DFT results

SOGGA run on Mg2ZnS3 (Cc) finished: theoretical widest gap near the Fermi level = 2.772 eV, theoretical gap between filled and empty levels = 2.772 eV
DFT (PBEsol) run on Zr2MoN3 (C2/m, No. 12) finished: lowest optical phonon at the zone centre (negative if imaginary) = 169.8 cm⁻¹